DFT results

According to HISS, Pb5SnTe6 [C2/m] (+2.25% biaxial strain in the (100) plane) has a calculated smallest direct gap of 0.918 eV, an energy relative to the unstrained cell of 6.955 meV/atom and a mean in-plane stress, positive in tension of 1.444 GPa.